crystal & case & functional & remark & result \\
\hline
gas-phase addition reaction between MoO2(acac)2 and HCHO that gives Mo(HCOO)(acac)2(OH) & acac: acetylacetonate & ωB97M-V//ωB97X-D3(BJ) & - & κ_Eckart at 100 °C for the highest TS on the triplet path 1.1; κ_Eckart at 200 °C for the highest TS on the triplet path 1.1; κ_Eckart at 300 °C for the highest TS on the triplet path 1; κ_Eckart at 400 °C for the highest TS on the triplet path 1 \\
gaseous NbCl5(NMe3) & name: pentachloro(trimethylamine)niobium & ωB97M-V//ωB97X-D3(BJ) & - & weight of Nb-centered 4d orbitals in the relaxed anion's excess-electron orbital 70 %; weight of Cl-centered 3p orbitals in the relaxed anion's excess-electron orbital 25 %; excess-electron MO fraction outside the free atoms' occupied AO shells (optimized anion) 6 %; rms radius of the anion orbital holding the extra electron after geometry relaxation 1.6 Å \\
CH3 adsorbed on the Br-precovered Si-terminated C54-TiSi2(111) surface (8.8 Br/nm²) & 1.36 nm² cell & optB88-vdW//rev-vdW-DF2 & the same calculation in rev-vdW-DF2 missed its lab check on clean surfaces; the surface itself rearranges; the layer rearranges into a lower form than its reference; the search may have missed a lower arrangement of the layer; may include a further rebuilding of the surface; the layer is metastable & adsorption energy E_ads (negative = bound) -2.14 eV; shift in adsorption energy vs. the clean surface (positive if weaker) -0.03 eV \\
a free-standing (010) film of 6 cation layers cut from polar orthorhombic (Pca21) Hf0.5Zr0.5O2 & polar axis c, Hf and Zr in alternate planes, with 1 NH3 taken up on each face per 27 Å² cell & LDA on r2SCAN+rVV10 geometries & not checked against measurements; the bare film is only metastable & average adsorption energy E_ads per NH3 molecule, referenced to the clean slab (negative if favourable) -1.898 eV \\